Sc in place of one Ru atom in the top plane of the stepped Ru(10-15) surface by rev-vdW-DF2 (remark: this method missed its lab check on pure metals) → Sc-for-Ru substitution energy vs. solid scandium and ruthenium -2.18 eV, energy of the impurity at this site relative to the same kind of site 3.9 Å deep (negative means more stable here) -1.63 eV
substitutional Ni at a site 0.7 Å below the Mo(111) surface by BEEF-vdW on rescaled rev-vdW-DF2 geometries (remark: the same calculation in rev-vdW-DF2 missed its lab check on pure metals) → Ni-for-Mo replacement energy (reference states: ferromagnetic solid for Ni, elemental solid for Mo) -0.06 eV, energy of the impurity at this site relative to the same kind of site 5.2 Å deep (negative means more stable here) -1.06 eV
one substitutional I at a first-layer Si site on Mo/Si-terminated MoSi$_{2}$(110) in its tetragonal form, off-site relaxation of I by r2SCAN+rVV10 on rescaled rev-vdW-DF2 geometries (remark: the same calculation in rev-vdW-DF2 missed its lab check on pure metals) → I_Si defect formation energy with chemical potentials fixed by gas-phase HI minus ½ H$_{2}$ for I and the elemental solid for Si -0.94 eV, energy of the impurity at this site relative to the same kind of site 4.5 Å deep (negative means more stable here) -5.83 eV
Mg_Si defect 3.3 Å beneath the Ni/Si-terminated (010) surface of NiSi, b < a < c setting by rev-vdW-DF2 (remark: this method missed its lab check on pure metals) → Mg-for-Si substitution energy vs. solid magnesium and silicon 0.58 eV, energy of the impurity at this site relative to the same kind of site 5.0 Å deep (negative means more stable here) -0.17 eV
H_Rh defect 2.3 Å beneath the Al/Rh-terminated (110) surface of RhAl, H at the vacancy edge, cost of creating the vacancy included by RPBE on rescaled rev-vdW-DF2 geometries (remark: the same calculation in rev-vdW-DF2 missed its lab check on pure metals) → defect formation energy of substitutional H at Rh site, referenced to gaseous ½ H$_{2}$ and elemental solid Rh 2.41 eV, energy of the impurity at this site relative to the same kind of site 4.3 Å deep (negative means more stable here) -0.36 eV
Si/Ti-terminated (131) surface of C54-structured TiSi$_{2}$ containing one S-on-Si point defect at a depth of 4.6 Å, indexed with a < b < c by rev-vdW-DF2 (remark: this method missed its lab check on pure metals) → E$_{f}$(S_Si) referenced to H$_{2}$S(g) − H$_{2}$(g) and solid Si -0.41 eV
single substitutional Nb impurity in the surface plane of Pd(100) by BEEF-vdW on rescaled rev-vdW-DF2 geometries (remark: the same calculation in rev-vdW-DF2 missed its lab check on pure metals) → Nb-for-Pd substitution energy vs. solid niobium and palladium -1.63 eV, energy of the impurity at this site relative to the same kind of site 3.9 Å deep (negative means more stable here) 1.05 eV
La on Ta's site in amorphous Ta4N, mean over sites by DFT (r2SCAN) (remark: not checked against measurements; a learned potential made the glass) → substitution energy relative to bulk La and bulk Ta 2.42 eV
Au on W's site in amorphous WSi2, mean over sites by PBEsol on r2SCAN geometries (remark: not checked against measurements; a learned potential made the glass) → substitution energy relative to bulk Au and bulk W 1.28 eV
Ge_Ta in a-Ir$_{45}$Ta$_{55}$, arithmetic mean over sites by PBEsol on r2SCAN geometries (remark: not checked against measurements; a learned potential made the glass; only 2 sites gave a value) → substitution energy relative to bulk Ge and bulk Ta -0.14 eV
Nb_Ru in a-Ru$_{72}$B$_{28}$, arithmetic mean over sites by DFT (r2SCAN) (remark: not checked against measurements; a learned potential made the glass) → substitution energy relative to bulk Nb and bulk Ru -0.96 eV
Na_W in a-Ru$_{46}$W$_{28}$N$_{26}$, arithmetic mean over sites by RPBE on r2SCAN geometries (remark: not checked against measurements; a learned potential made the glass; only 2 sites gave a value) → substitution energy relative to bulk Na and bulk W 1.68 eV